DFT results

Within HSE06 on r²SCAN geometries, an O atom (neighbours Ga at 1.91 Å (which has 4 O), Zn at 1.95 Å (4 O), In at 2.15 Å (5 O), In at 2.49 Å (5 O); H at 2.24 Å; 2.24 Å from the defect) at interstitial H (charge 0; as H on metal; nearest metals In at 2.3 Å, In at 2.5 Å, In at 2.6 Å, Ga at 2.7 Å and In at 2.8 Å) in amorphous InGaZnO4 of low density (4.75 g/cm³) (remark: a learned potential made the glass; the structure isn't a minimum in HSE06; this form is never the stable one in HSE06) is found to have a s-orbital spin population in the atom's PAW sphere of 0.003 electrons and an atomic p spin population (PAW sphere) of 0.066 electrons.